At the CCSD(T)//ωB97X-D3(BJ) level, the gas-phase electron-impact dissociative ionization BiF₄ + e⁻ → F⁺ + BiF₃ + 2e⁻ (remark: not checked against measurements) shows a thermochemical reaction threshold ΔE(0 K) of 18.18 eV.

At the HSE06 on r2SCAN geometries level, an O atom (bonded to 2 Ga and 1 Zn; 3.23 Å from the defect) at interstitial H (charge -1; as a hydroxyl; nearest metals Ga at 2.3 Å, Ga at 2.5 Å, Zn at 2.8 Å, In at 2.9 Å and In at 3.0 Å) in amorphous form of InGaZnO₄ (remark: such values missed their lab check; a learned potential made the glass; it may ionize in a larger cell; metals trap two of the electrons, and in HSE06 such forms are almost never as stable as charge +1; includes a lasting rearrangement of the glass) shows a NQCC C_Q for ¹⁷O of -3.74 MHz.

According to r2SCAN+rVV10, Hf(NMe2)4 adsorbed on TiN(111), with a full layer of O in the places of the next N (0.68 intact molecules per nm²) (remark: an idealized termination; a bond of the surface opens) has a net atoms-in-molecules (Bader) charge on the adsorbate of 0.30 e and a Δφ upon adsorption of -2.18 eV.

At the LDA level, B-substituted wurtzite GaN (25% cation-site substitution) (relaxed lattice parameters and positions (zero stress), one Ga₃₆B₁₂N₄₈ SQS, no configurational averaging) (remark: the same calculation in r2SCAN+rVV10 missed its lab check) shows a high-frequency relative permittivity ε∞ perpendicular to c of 5.55 and an ε∞,∥ of 5.82.

At the r²SCAN level, Si on Ge's site in diamond-cubic Ge (space group Fd-3m) (at the measured lattice, charge 0, Td symmetry, local vibrational mode: the only one, 3-fold degenerate) shows a fraction of the mode's kinetic energy localized on the defect's Si atom of 0.79, a fraction of the mode's kinetic energy on a Ge atom 2.41 Å from the defect's Si atom (largest fraction among 4 such atoms) of 0.05, a 2nd highest kinetic energy distribution (KED) fraction among the 4 germanium atoms 2.41 Å from the defect's silicon of 0.05, a 3rd highest kinetic energy distribution (KED) fraction among the 4 germanium atoms 2.41 Å from the defect's silicon of 0.05 and a 4th largest fractional contribution to the mode kinetic energy among the 4 Ge neighbours 2.41 Å away from the Si of the defect of 0.05.

At the r2SCAN-D4/SMD//B3LYP-D4 level, Ge–H cleavage of GeH(GeH₃)F-H by OH⁻ (germanium cluster model, aqueous) (1 M etchant, 3 more waters treated explicitly, associative channel) (remark: this method missed its lab check; rough, as its top isn't a saddle; ωB97M-V's barriers for Ge and SiGe are far above those from measured etch rates) shows a ΔG‡ at 25 °C (maximum rise in G from the reactants or any prior minimum) of 89.9 kJ mol⁻¹ and a log10 of the pseudo-first-order Eyring rate constant per bond in s⁻¹ at 25 °C and 1 mol/L etchant of -3.0.

At the B3LYP-D4/C-PCM level, the aqueous cleavage of the Si-C bond of SiF3-CH3 (a cluster model of a low-k organosilicate) by water (3 further explicit waters, in pure water, associative path) (remark: this method missed its lab check) shows a Gibbs free energy increase at 25 °C between the two points that define the ωB97M-V barrier of 157.4 kJ mol⁻¹.

At the PBEsol on r2SCAN geometries level, 1/6[112̄](111) slip in indium phosphide (InP) (space group F4̄3m) (glide set, n-type, free carriers 2×10²⁰ /cm³) (remark: not checked against measurements) shows an unstable SFE with out-of-plane relaxation only of 1104 mJ/m² and a generalised stacking fault energy at complete slip, with relaxation restricted to the normal direction of 21.8 mJ/m².